First-principles data

compound & space group & functional & K$_0$ [GPa] \\
\hline
cubic SrIn$_5$ & #216 & DFT (PBEsol) & 41 \\
monoclinic Sb$_4$Se$_4$ICl$_3$ & #8 & MACE-MPA-0+D3(BJ) (machine-learned potential) & 18 \\
tetragonal TiZn$_2$Ge & #123 & HSE06 hybrid DFT & 114 \\
Hf2V3Rh & R-3m & SevenNet-l3i5 (machine-learned potential) & 169 \\
cubic PtIrSi & #216 & DFT-LDA & 270 \\
BaIr2As2 & I4/mmm & DFT (PBEsol) & 96 \\
cubic GaNbO$_4$ & #216 & WC & 87 \\
tetragonal Ga$_2$CS & #122 & DFT (PBEsol) & 113 \\
rhombohedral In$_4$SiGe$_3$O$_{14}$ & #166 & DFT (PBEsol) & 220 \\
orthorhombic CsMgAuS$_2$ & #67 & PET-OMat-S (machine-learned potential) & 19 \\
tetragonal CaSiN$_2$ & #122 & r2SCAN meta-GGA & 151 \\
rhombohedral CdNiC$_2$O$_6$ & #148 & DFT (PBEsol) & 122 \\
tetragonal LaRu$_2$Si$_2$N & #139 & HSE06 hybrid DFT & 189 \\
CaIn2S3O & Cm & r2SCAN meta-GGA & 61 \\
monoclinic La$_2$Lu$_2$PSbBi$_2$ & #10 & PET-OMAD-S (machine-learned potential) & 52 \\
rhombohedral W$_3$PN$_2$ & #155 & PET-OMAD-S (machine-learned potential) & 286 \\
orthorhombic Co$_4$RuWSi$_4$ & #65 & MACE-MPA-0 (machine-learned potential) & 209 \\
orthorhombic ZrCuInAl & #47 & DFT (PBEsol) & 113 \\
tetragonal IrAu$_3$ & #139 & DFT (PBEsol) & 215 \\
tetragonal ZrTiCuIn & #99 & DFT (PBEsol) & 118 \\
orthorhombic Fe$_9$SnSi$_2$ & #71 & MACE-MPA-0 (machine-learned potential) & 187 \\
triclinic HfTeSe$_2$S$_2$ & #2 & rVV10 & 34 \\
cubic Ag$_3$AsSe$_4$ & #215 & HSE06 hybrid DFT & 44 \\
KLi2P & R3m & PET-OMat-S (machine-learned potential) & 22 \\